Computed values

amorphous In-Ga-Zn-O (In:Ga:Zn = 2:1:1), In atom (bonded to 5 O; 3.72 Å from the defect) at an O vacancy (charge 0; the missing O was bonded to 2 In and 1 Ga; nearest metals Ga at 1.6 Å, In at 1.9 Å, In at 2.6 Å, Zn at 2.7 Å and Zn at 2.9 Å) | r²SCAN (remark: not checked against measurements; a learned potential made the glass; with the core hole its sign may differ) | initial-state In 1s binding energy relative to the average for indium in the defect-free film 0.12 eV | ΔEB(In 1s, initial state) with respect to the same site in the defect-free cell 0.01 eV
adsorbed TiF4 on bare Mo(110), not dissociated, surface concentration 0.89E14 cm-2 | vdW-DF2 (remark: the same calculation in r2SCAN+rVV10 missed its lab check) | adsorbate binding energy Eb (more negative = stronger binding) -1.44 eV
H-terminated Si(100)-(2×1), one H per surface dimer atom, methylsilane adsorbed, 1.18 nm² surface unit cell | rev-vdW-DF2//r²SCAN+rVV10 (remark: not checked against measurements) | molecular adsorption energy (negative if bound) -0.25 eV
low-density amorphous SiO2, one CO2 molecule, passing through one cell's bottleneck ring (9 Si, 9 O), centered 2.81 Å from the nearest glass atom before insertion, nearest contact O···O = 2.72 Å | transition-state theory on r²SCAN+rVV10 (remark: not checked against measurements; the glass is a bond-switching model; may hold only below about 10^4 Pa; uncertain by an order of magnitude or more; a real film may be far more permeable) | log10 P at 25 °C for that cell (dilute-gas permeability P in mol/(m·s·Pa)) -11.0
MoSi2, step along [1-10] on the (110) surface, C11b structure, unreconstructed, one layer high, from the vicinal (1 1 -1) surface with terraces 7.8 Å wide, second lowest-energy edge termination in PBEsol at midway chemical potentials, whose least coordinated atom is Si with 5 neighbours, stoichiometric, for the Mo atom with 8 neighbours within 3.13 Å | PBEsol | outward displacement from the bulk position normal to the vicinal surface -0.11 Å | mean bond strain with respect to the bulk crystal -1.5 % | centre of gravity of the occupied d states referenced to the Fermi energy -2.41 eV
amorphous InGaZnO4 of low density (5.53 g/cm³), Ga atom (neighbours O at 1.83, 1.85 and 1.87 Å; H at 1.60 Å; nearest metal Zn at 2.89 Å; 1.6 Å from the defect) at an O vacancy holding one H (charge +1; as H on metal; the missing O was bonded to 1 In and 2 Ga; nearest metals Ga at 1.7 Å, In at 2.2 Å, Ga at 2.5 Å, Zn at 3.0 Å and Ga at 3.5 Å) | LAK on r²SCAN geometries (remark: such values missed their lab check; a learned potential made the glass) | NQCC C_Q for Ga-71 13.5 MHz | EFG tensor asymmetry 0.74
GaN (wurtzite), Ti content 18.8% of cation sites, compensating cation vacancies 6.25% of cation sites, zero stress, one Ga36Ti9N48 special quasirandom structure (SQS), single-domain | HSE06 (remark: not checked against measurements) | e33 1.02 C/m2 | e31 -0.28 C/m2 | e15 -0.15 C/m2 | effective piezoelectric stress coefficient e31,f of a clamped film -0.61 C/m2
TiO2 in the rutile structure with La on 1 of the Ti sites and H on 1 of the interstitial sites in 8 formula units, most stable ordering identified (P1), optimized at zero stress, undistorted rutile axes labeled so that a ≤ b | PBEsol (remark: not checked against measurements; the rutile cell is partly reconstructed; undoped rutile TiO2 comes out much too soft; includes local shifts around the defects) | average polar displacement of Ti along a 0.028 Å | polar displacement parallel to b averaged over titanium sites 0.042 Å | c component of the average Ti polar displacement 0.015 Å | ionic contribution to the polarization based on formal charges 7.6 μC/cm2
initially bare wurtzite ZnO(10-10), after adsorbing 0.7 HCl per nm², 1.34 nm² cell | r²SCAN+rVV10 | mean Bader charge of added H bonded to 1 O 0.59 e | ⟨d(H–O)⟩ for added H bonded to 1 O 0.966 Å
one Zn atom on free-standing monolayer 1H-MoS2 with a vacancy of one Mo and all its six S neighbours, where it lands | r²SCAN+rVV10 (remark: this method missed its lab check) | distance from the sheet's mid-plane 0.00 Å
hydroxylated α-Al2O3(0001) (15.3 bridging OH/nm²), band of the bend of OH bonded to two Al (the 2nd highest in wavenumber of 3 such; 2 modes per cell) at the reacting site before the step O-H* + SiMe3(NMe2) → O-SiMe3* + HNMe2, 1.4 nm² supercell | r²SCAN+rVV10 (remark: such values missed their lab check in r2SCAN+rVV10; less sure, as it couples to atoms that were held) | intensity-weighted mean harmonic frequency 807 cm-1 | harmonic wavenumber after deuteration (H → D) 636 cm-1
niobium arsenide [I4_1md, #109], freestanding 0.59-nm-thick (001)-oriented thin film, 4-atomic-layer asymmetric slab, ordered O adsorption on the Nb-terminated top side at 8.3 × 10¹⁴ atoms/cm², 300 K, conduction along the high-conductance in-plane <100> axis | PBEsol + non-self-consistent spin-orbit coupling on rescaled r²SCAN geometries (remark: not checked against measurements) | ballistic conductance normalised to width 3.92 G₀/nm | Sharvin conductance per unit area 0.520 ×10¹⁵ S/m² | area-normalized ballistic conductance relative to bulk 11.2 | ratio of electrical conductivity to that of the bulk for a common constant relaxation time 12.0
amorphous In-Ga-Zn-O (In:Ga:Zn = 1:1:2), O atom (bonded to 2 In and 2 Zn; 2.65 Å from the defect) at an O vacancy holding two H (charge +2; as one H on metal and a hydroxyl; the missing O was bonded to 1 In and 3 Zn; nearest metals Zn at 2.0 Å, Zn at 2.0 Å, In at 2.1 Å, Zn at 2.4 Å and Zn at 3.6 Å) | HSE06 on r²SCAN geometries (remark: such values missed their lab check; a learned potential made the glass) | ¹⁷O QCC (C_Q) 2.79 MHz
bare Al(111), C atom (in CO; bonded to O, and to Al of the surface) of the adsorbed product of the step Mo(CO)6 → Mo(CO)5* + CO*, coverage 0.91 per nm² | PBEsol ΔSCF on r²SCAN+rVV10 geometries (remark: not checked against measurements; the product may have lower forms) | C 1s core-level shift (work function of the adsorbate-free surface added) with respect to C bound to O and Mo in gaseous molybdenum hexacarbonyl -3.45 eV
N + Si system (two neutral atoms in free space), ΔE = E_pair − ΣE_atom, lowest electronic state identified | scalar-relativistic r²SCAN (remark: not checked against measurements; the basis may hold a barely bound electron too tightly) | interaction potential at an internuclear distance of 0.15 Å 3888.4 eV
baddeleyite-type hafnia, selenium substitutional on oxygen, at the O site with 3 Hf neighbors (average distance 2.08 Å), spin moment 1 μB in the +3 charge state and 0 μB in the +2 charge state | r²SCAN (remark: it has rearranged away from the named sites; one charge is never the lowest (negative U); such values missed their lab check) | photoluminescence linewidth at 0 K for recombination of a conduction-band electron with the defect in charge state +3 0.47 eV
cyclo[CH(CH2CH3)CH2CH2CH2CH2]* → cyclo[C(CH2CH3)CH2CH2CH2CH2]* + H* on the Al-terminated (100) surface of RuAl | harmonic transition-state theory on RPBE//rev-vdW-DF2 | log10(k_rev/s⁻¹) at 300 °C, per site at unit coverages 0.0 | log10 of the fraction of gas-phase collisions with the surface that lead to reaction at 300 °C -22.6
gas-phase reaction Co(CO)2(NO)(N2) → Co(CO)2(NO) + N2 | ωB97M(2)//PBE0-D3(BJ) (remark: this method missed its lab check; the functionals disagree widely) | bond dissociation enthalpy at 298 K 115.6 kJ mol⁻¹
B-Nb2O5 [C2/c], Cr on Nb's site, with the pure elements as reservoirs | HSE06 (remark: a hybrid suits this metal reservoir poorly; not checked against measurements) | formation energy with the Fermi level at midgap 4.57 eV | lowest-formation-energy charge state at midgap -2 e | formation energy in the +1 charge state with the Fermi level at the valence band maximum 3.93 eV | formation energy in the 0 charge state with the Fermi level at the valence band maximum 5.18 eV | formation energy in the -1 charge state with the Fermi level at the valence band maximum 6.91 eV | formation energy in the -2 charge state with the Fermi level at the valence band maximum 8.74 eV
HZO [Cmmm, #65], erbium substitutional on hafnium | HSE06 (remark: a lower state may be missing; a charge may not be stable; the carriers may be the host's own; the host's gap may be too narrow; not checked against measurements; 4f levels left out) | trap level Et − Ev (+/0) 0.30 eV | trap depth Ec − Et (+/0) 5.02 eV
pristine iridium (111) substrate, C atom (bonded to 3 H and C; one of 2 alike) of intact adsorbed acetone, θ = 0.98 nm⁻² | r²SCAN+rVV10 | minimum bond distance r_min(C–H) 1.09 Å | largest bond length d(C–H) 1.10 Å | length of the C–C bond 1.48 Å | height along the surface normal, measured from the adsorbate-free slab's topmost heavy atom 3.2 Å
a 5-layer stack of MoS2 in AbA BcB CaC BcB CaC stacking, sites lettered from the bottom, anions in capitals | rev-vdW-DF2 (remark: not checked against measurements) | interplanar spacing across the van der Waals gap between layers 1 and 2 from the bottom 3.019 Å | interplanar spacing across the van der Waals gap between layers 2 and 3 from the bottom 3.017 Å | interplanar spacing across the van der Waals gap between layers 3 and 4 from the bottom 3.018 Å | interplanar spacing across the van der Waals gap between layers 4 and 5 from the bottom 3.020 Å
clean (0001) surface of ruthenium, reaction HfCp(NMe2)3 → C11H22HfN3* + H* (by C-H scission; HfCp(NMe2)3 = (cyclopentadienyl)tris(dimethylamido)hafnium) at a full inhibitor layer of trichloro(propyl)silane (bound by Si(nPr)Cl3 → SiC3H7Cl* + 2 Cl*; 1.3 per nm²), lateral cell area 1.57 nm², under 10 Pa of gas | transition-state theory on rev-vdW-DF2//r²SCAN+rVV10 (remark: not checked against measurements; assumes that the H is carried off; the inhibitors move aside, over an unknown barrier; with estimated vibrations) | log₁₀ of the net reaction rate per surface site (s⁻¹) at 150 °C, side reactions ignored -1.1 | log₁₀ of the net reaction rate per surface site (s⁻¹) at 250 °C, side reactions ignored 1.6 | log₁₀ of the net reaction rate per surface site (s⁻¹) at 350 °C, side reactions ignored 2.9
reaction Ru(acac)2(CO)2* → Ru(acac)2(CO)* + CO* on Ru/Si-terminated CsCl-type RuSi(110), acac: acetylacetonate | optB88-vdW//rev-vdW-DF2 (remark: this method puts whole depositions too far uphill) | reaction energy E_rxn, non-interacting separate adsorbates -1.35 eV
N on O's site in amorphous In-Ga oxide (In:Ga = 2:1), at an O site originally bonded to In at 2.14 Å, In at 2.16 Å, In at 2.20 Å, In at 2.38 Å, Fermi level at the conduction band minimum, against ½N2 and ½O2 | DD-PBE0 (remark: a learned potential made the glass; not checked against measurements, and a related check on crystals missed; one site in one model) | charged-state formation energy (q = +1) 5.34 eV | charged-state formation energy (q = -1) 3.42 eV
Ge2 Ni2 Sr1 [I4/mmm, #139], geometry optimized at the r²SCAN level | HSE06 + Boltzmann transport with a constant mean free path (remark: the same calculation in r2SCAN missed its lab check) | nH(295 K) from the magnitude of the mean Hall coefficient 25.2 ×10²² cm⁻³ | Hall mobility per nanometre of carrier mean free path (T = 295 K) 0.235 cm²/(V s)
a single Co adatom at an A step (with a square microfacet) of Cu(111) | transition-state theory on RPBE with r²SCAN+rVV10's prefactor (remark: the same calculation in r2SCAN+rVV10 missed its lab check on barriers) | Γ_edge per path for hops along the step foot at 25 °C 1.1e+07 s⁻¹ | Γ_edge per path for hops along the step foot at 100 °C 1.5e+08 s⁻¹ | Γ_edge per path for hops along the step foot at 250 °C 2.7e+09 s⁻¹ | Γ_edge per path for hops along the step foot at 400 °C 1.4e+10 s⁻¹
2H-tungsten disulfide, arsenic substitutional on sulfur, Δμi = 0 for all elements, relative to the elemental phases | r²SCAN+rVV10 with HSE06 band edges (remark: not checked against measurements) | formation energy with the Fermi level at midgap 1.47 eV | lowest-formation-energy charge state at midgap -1 e
amorphous Si3N4 with 4.3 NH2 and 4.3 NH per nm², reaction [C2F3O2]* + Hf(NMe2)4 → NMe2* + [C2F3O2]Hf(NMe2)3 (Hf(NMe2)4 = tetrakis(dimethylamido)hafnium) at a full inhibitor layer of CF3COOH (bound by CF3COOH + NH2* → C2O2F3* + NH3; 3.4 per nm²), less one molecule per cell,, 1.16 nm² cell | r²SCAN+rVV10 (remark: not checked against measurements; an unconfirmed saddle; its edge-sharing tetrahedra may be unusually reactive; one patch of a glass that a learned potential made; the slab has a lower form) | transition-state energy referenced to the reactants at infinite separation 1.27 eV | activation barrier from the adsorbed state 2.06 eV
organosilicate glass (SiCOH) in porous form (methyl:Si = 2:3, cell formula Si27C18O45H54), reaction Si-CH3 + HCl → Si-Cl + CH4 of one molecule with one Si-CH3 bond, at one 1.84 Å bond picked for a low transition state, with the attacked Si bonded to O at 1.62, O at 1.62, O at 1.63 and C at 1.84 Å, and the leaving C to 3 H and 1 Si at angles of 111°, 111° and 112° to the bond, in the product | r²SCAN+rVV10 (remark: the glass is a bond-switching model) | Bader atomic charge Q of the attacked silicon centre 3.20 e | Bader charge q of the Cl from the incoming molecule -0.77 e
an O vacancy in amorphous In-Ga-Zn oxide (In:Ga:Zn = 4:2:3), 168-atom sample no. 3, Fermi level at the conduction band minimum, against ½O2 | HSE06 (relaxed in HSE06) (remark: a learned potential made the glass; not checked against measurements; corrected for the glass's own relaxation) | E_form,min + E_mig (long-range), charge +2 3.33 eV
CCCCC/Rh(111) | rev-vdW-DF2 (remark: this method missed its lab check) | formation energy w.r.t. CH4(g) + H2(g) 8.50 eV